Simulation summary

gas-phase reaction Sc(N(CH$_3$)$_2$)3 + NH$_2$ → Sc(CH$_3$NCH$_2$)(N(CH$_3$)$_2$)2 + NH$_3$
functional: ωB97X-D3(BJ)
C–H interatomic distance for the bond that reacts in the first reactant: 1.11 Å
C-H Mayer BO (reacting bond, reactant 1): 0.95
Hirshfeld atomic charge on scandium in reactant 1: 0.68 e
q(C) at the reaction center of reactant 1 (Hirshfeld): -0.07 e

the gas-phase abstraction Ga(C2H5)3 + Br → Ga(CH3CH)(C2H5)2 + HBr
functional: ωB97X-D3(BJ)
C–H interatomic distance for the bond that reacts in the first reactant: 1.11 Å
C-H Mayer BO (reacting bond, reactant 1): 0.92
Hirshfeld atomic charge on gallium in reactant 1: 0.50 e
q(C) at the reaction center of reactant 1 (Hirshfeld): -0.23 e

product complex of the gas-phase abstraction Cu(dmap)2 + OH → Cu(CH3N(CH3)CH2C(CH3)O)(dmap) + H2O, singlet; dmap: 1-dimethylamino-2-propoxide
functional: ωB97X-D3(BJ)
carbon–hydrogen distance for the bond that the reaction cleaves: 3.73 Å
Mayer bond order (MBO) of the C–H bond cleaved during the reaction: 0.00
distance between the O and H atoms that become bonded in the reaction: 1.02 Å
O-H MBO (bond formed on reaction): 0.90

homogeneous gas reaction SiH$_3$N(CH$_3$)$_2$ + O → SiH$_3$N(CH$_2$)(CH$_3$) + OH (abstraction by O)
functional: ωB97X-D3(BJ)
C–H interatomic distance for the bond that reacts in the first reactant: 1.11 Å
C-H Mayer BO (reacting bond, reactant 1): 0.96
q(C) at the reaction center of reactant 1 (Hirshfeld): -0.06 e

gas-phase abstraction Si(CH3)3(N(CH3)2) + Cl → Si(CH3)3(N(CH2)(CH3)) + HCl
functional: ωB97X-D3(BJ)
C–H interatomic distance for the bond that reacts in the first reactant: 1.10 Å
C-H Mayer BO (reacting bond, reactant 1): 0.96
q(C) at the reaction center of reactant 1 (Hirshfeld): -0.07 e

the gas-phase abstraction Sn(CH3)4 + F → Sn(CH2)(CH3)3 + HF
functional: ωB97X-D3(BJ)
C–H interatomic distance for the bond that reacts in the first reactant: 1.10 Å
C-H Mayer BO (reacting bond, reactant 1): 0.95
Hirshfeld atomic charge on tin in reactant 1: 0.52 e
q(C) at the reaction center of reactant 1 (Hirshfeld): -0.26 e

transition state of the gas-phase abstraction Si(CH3)3(N(CH3)2) + CF3 → Si(CH3)3(N(CH2)(CH3)) + CHF3, along the doublet reaction coordinate
functional: ωB97X-D3(BJ)
r(C–H) for the bond being broken: 1.22 Å
breaking-bond C-H MBO: 0.72
incipient C–H bond distance: 1.58 Å
BO_Mayer(C–H) of the forming bond: 0.30

gas-phase abstraction by NH$_2$ from Ni(tmeda)Cl$_2$, giving Ni(CH$_3$N(CH$_3$)CH$_2$CHN(CH$_3$)CH$_3$)Cl$_2$ and NH$_3$, tmeda: tetramethylethylenediamine
functional: ωB97X-D3(BJ)
C–H interatomic distance for the bond that reacts in the first reactant: 1.11 Å
C-H Mayer BO (reacting bond, reactant 1): 0.93
Hirshfeld atomic charge on nickel in reactant 1: 0.28 e
q(C) at the reaction center of reactant 1 (Hirshfeld): -0.02 e

the transition state of the gas-phase abstraction SiCl(CH3)3 + O → SiCl(CH2)(CH3)2 + OH, triplet path
functional: ωB97X-D3(BJ)
r(C–H) for the bond being broken: 1.30 Å
breaking-bond C-H MBO: 0.55
incipient O–H bond distance: 1.23 Å
BO_Mayer(O–H) of the forming bond: 0.49